Computed values

- Pb$_2$Sn$_2$SeS$_2$Te (Amm2): r2SCAN+rVV10 (remark: doubtful: the gap is so narrow that the bands may be inverted) mean electron mass 0.23 m_e
- TlAlPo$_2$ (I4/mcm): sX-LDA calculated smallest direct gap 0.413 eV
- wurtzite MgTe (P63mc), As substituting for Mg, 1 in 18: TPSS net spin moment of the cell 1 μB, largest spin moment on one atom 0.309 μB
- zircon-type ScVO4 (I41/amd), Ir substituting for Sc, 1 in 6: optB88-vdW (remark: doubtful: it includes the strain energy of another functional's geometry) substitution energy 9.68 eV
- calcium metaniobate(010) surface (C2/m), 7.6 Å film: DFT-r2SCAN surface energy 0.95 J/m2
- RuNi$_3$Cu$_2$ (P3m1): BEEF-vdW density of states within about 0.2 eV of the Fermi level 1.202 states/eV per atom, spin polarisation near the Fermi level -37.30 %, largest spin moment on one atom 0.592 μB
- Cr$_2$Co(101) surface (I4/mmm), 9.4 Å film: DFT-PBEsol work function 4.62 eV
- V$_7$Si (I4/mmm): DFT-r2SCAN volume 13.1 Å³/atom
- Sc$_3$BC$_3$ (P4/mmm): DFT-r2SCAN density of states within about 0.2 eV of the Fermi level 0.262 states/eV per atom
- Cu$_2$In$_2$S$_3$Te (C2), Cd substituting for Cu, 1 in 8: MACE-MPA-0 (machine-learned potential) substitution energy -0.17 eV
- Ti$_2$CrZn(110) surface (P4/mmm), 10.8 Å film: vdW-DF2 density of states within about 0.2 eV of the Fermi level 1.309 states/eV per atom
- Cs3Bi2Br9 (P-3m1), Cl substituting for Br (next to 1 Bi), 1 in 18: DFT-HSE06 (remark: doubtful: the cells may differ in a second way, such as a distortion that only some of them made, so their differences needn't come from the stated change) calculated widest gap near the Fermi level 3.387 eV, calculated gap between filled and empty levels 3.387 eV; vs observed: Cs3Bi2Br9 (P-3m1): band gap = 2.54 eV (undoped)
- La2Ti2O7 (C2/m): HISS calculated smallest direct gap 6.624 eV, hole mass (harmonic mean over directions) 1.453 m_e; vs observed: La2Ti2O7 (P21): optical gap = 4.0 eV
- Nb$_3$C$_2$ (R$\bar{3}$c), neutral vacancy on the Nb sublattice, 40-atom cell: DFT-r2SCAN density of states within about 0.4 eV of the Fermi level 0.399 states/eV per atom
- Pb$_5$CdSe$_6$ (C2/m): DFT-r2SCAN energy of formation -0.67 eV/atom
- RbCuTe$_3$(001) surface (C2/c), 3.8 Å film: vdW-DF3-opt2 ionization energy 4.99 eV